First-principles data

Calculations on scandium trialuminide (Pm3̄m) (L12 structure, in shear on (111) along [-1-12], other stresses relaxed) with RPBE (remark: not checked against measurements; in r2SCAN an instability sets in before the peak) yield an engineering shear strain at the peak stress of 31.5 %.